Calculated properties

Q: What does HSE06-D3(BJ)//r2SCAN+rVV10 give for the etch step (*N)2SiF2 + H2S(g) → (*N)SiF2(SH) + *NH (H2S breaking the Si-N back bond; once the site has reacted with 1 HF; the site also has a dative bond to *NH2) on β-Si3N4(0001) with 6.0 NH2 and 6.0 NH per nm² (1.50 nm² cell)?
A: The computed electronic band gap of the thin slab prior to the step, with surface states included is 4.39 eV, the HOMO level of the slab before the etch step (E_vac = 0) is -5.19 eV, the E_LUMO (slab, before reaction, vs. vacuum) is -0.80 eV, the computed gap between the highest occupied and lowest unoccupied levels of the thin slab at the TS, including surface states is 4.24 eV and the computed bandgap of the thin slab with surface states in the adsorbed-product configuration is 4.58 eV.

Q: What does HSE06-D3(BJ)//r2SCAN+rVV10 give for the etch step *NH + HF(g) → F (on 1 Ga) + *NH-H (HF splitting its H-F bond; once the site has reacted with 1 HF) on clean GaN(101̄0) surface (A_cell = 0.99 nm²)?
A: The computed electronic band gap of the thin slab prior to the step, with surface states included is 2.89 eV, the HOMO level of the slab before the etch step (E_vac = 0) is -6.82 eV, the E_LUMO (slab, before reaction, vs. vacuum) is -3.93 eV, the computed gap between the highest occupied and lowest unoccupied levels of the thin slab at the TS, including surface states is 2.85 eV and the computed bandgap of the thin slab with surface states in the adsorbed-product configuration is 2.94 eV.

Task: estimate the HSE06-D3(BJ)//r2SCAN+rVV10 result for the etch step (*O)(*Si)(*SiCl)SiCl + Cl2(g) → (*O)(*Si)SiCl2 + *SiCl2 (Cl2 breaking the Si-Si dimer bond; O inserted in one of its back bonds) on chlorine-passivated Si(100)-2×1 surface with one chlorine atom on each dimer atom (A_cell = 1.18 nm²) (remark: its k-points omit Γ, so the gap may be too wide).
Answer: computed electronic band gap of the thin slab prior to the step, with surface states included 2.16 eV, HOMO level of the slab before the etch step (E_vac = 0) -6.61 eV, E_LUMO (slab, before reaction, vs. vacuum) -4.45 eV and computed gap between the highest occupied and lowest unoccupied levels of the thin slab at the TS, including surface states 1.71 eV

Q: What does r2SCAN+rVV10 give for the etch step (*O)3SiH + HCl(g) → (*O)3SiCl + H2(g) (HCl replacing H) on α-cristobalite SiO2(101) with 4.9 Si-H per nm² (A_cell = 1.63 nm²)?
A: The computed electronic band gap of the thin slab prior to the step, with surface states included is 7.39 eV, the computed gap between the highest occupied and lowest unoccupied levels of the thin slab at the TS, including surface states is 5.93 eV and the computed HOMO–LUMO gap of the thin slab after the step (including surface states, any gaseous product removed) is 7.33 eV.

Task: estimate the HSE06-D3(BJ)//r2SCAN+rVV10 result for the reaction AsH* → As* + H* (decomposition of an adsorbed fragment; the group's H moves to a surface Ge atom that is two bonds from its site) bridging the two atoms of one dimer (Ge and Ge) on otherwise clean Si(001)-2×1, with its top layer of Ge (A_cell = 2.36 nm²) (remark: its k-points omit Γ, so the gap may be too wide).
Answer: computed thin-slab band gap with surface states for the starting surface 0.99 eV, E_HOMO (slab, vs. vacuum, before reaction) -5.18 eV, pre-reaction slab LUMO (vs. vacuum) -4.19 eV, computed gap between the highest occupied and lowest unoccupied levels of the thin slab at the transition state (surface states included) 0.71 eV and computed post-reaction bandgap of the thin slab with surface states included and the products still adsorbed 1.00 eV

Task: estimate the r2SCAN+rVV10 result for the etch step (*C)3SiH + O(g) → (*C)3Si• + OH(g) (O• taking H) on 4H-SiC(0001), with one H on each top Si atom (0.98 nm² cell) (remark: on the hexagonally stacked one of this polytype's two terraces).
Answer: computed electronic band gap of the thin slab prior to the step, with surface states included 2.84 eV

Q: What does HSE06-D3(BJ)//r2SCAN+rVV10 give for the etch step (*NH)(*O)SiF2 + HF(g) → (*O)SiF3···*NH2 (HF adding across the Si-N back bond; once the site has reacted with 1 HF) on amorphous Si2N2O with 1.7 NH2, 3.4 OH and 3.4 NH per nm² (at the Si that starts bonded to F at 1.58, F at 1.60, O at 1.62 and N at 1.68 Å, 1.18 nm² cell) (remark: its edge-sharing tetrahedra may be unusually reactive; one patch of a glass that a learned potential made; one site of one small amorphous model; the surface is metastable, as it has a lower form)?
A: The computed bandgap of the thin slab with surface states in the adsorbed-product configuration is 5.26 eV.

Task: estimate the r2SCAN+rVV10 result for the reaction AsH2C(CH3)3(g) → AsHC(CH3)3* + H* (dissociative adsorption; AsHC(CH3)3 goes to the In atom and H to the P atom) at two bonded surface atoms (bare In and bare P) on clean InP(110) (1.47 nm² cell) (remark: its k-points omit Γ, so the gap may be too wide).
Answer: computed thin-slab band gap with surface states for the starting surface 1.96 eV, computed gap between the highest occupied and lowest unoccupied levels of the thin slab at the transition state (surface states included) 1.98 eV and computed post-reaction bandgap of the thin slab with surface states included and the products still adsorbed 1.95 eV

Task: estimate the HSE06-D3(BJ)//r2SCAN+rVV10 result for the etch step *Al + *OH + HBr(g) → *Al-Br + H2O(g) (HBr turning OH into H2O) on OH/H₂O-terminated AlN(0001) (3:1 ratio, all topmost Al sites occupied) (A_cell = 1.00 nm²) (remark: one edge is a state of the slab's back; the polar slab has an unscreened field; the surface is metastable, as it has a lower form).
Answer: computed electronic band gap of the thin slab prior to the step, with surface states included 4.02 eV, HOMO level of the slab before the etch step (E_vac = 0) -7.55 eV and E_LUMO (slab, before reaction, vs. vacuum) -3.53 eV

Task: estimate the HSE06-D3(BJ)//r2SCAN+rVV10 result for the reaction InCl(g) → InCl* (adsorption of a growth species) on clean (110) AlAs (A_cell = 1.36 nm²) (remark: its k-points omit Γ, so the gap may be too wide).
Answer: computed gap of the thin slab with its surface states (before adsorption) 2.20 eV, highest occupied level of the slab (before adsorption, relative to vacuum) -6.00 eV, lowest unoccupied level of the slab (before adsorption, relative to vacuum) -3.80 eV, computed gap of the thin slab with its surface states (with the molecule adsorbed) 2.16 eV, highest occupied level of the slab (with the molecule adsorbed, relative to vacuum) -5.77 eV and lowest unoccupied level of the slab (with the molecule adsorbed, relative to vacuum) -3.61 eV

Q: What does r2SCAN+rVV10 give for the etch step (*Ge)3GeH + HF(g) → (*Ge)2GeHF + *GeH (HF breaking the Ge-Ge back bond) on H/Ge(111) at a coverage of one H on every top-layer Ge atom (A_cell = 1.25 nm²) (remark: its k-points omit Γ, so the gap may be too wide)?
A: The computed electronic band gap of the thin slab prior to the step, with surface states included is 1.49 eV, the computed gap between the highest occupied and lowest unoccupied levels of the thin slab at the TS, including surface states is 1.46 eV and the computed bandgap of the thin slab with surface states in the adsorbed-product configuration is 1.47 eV.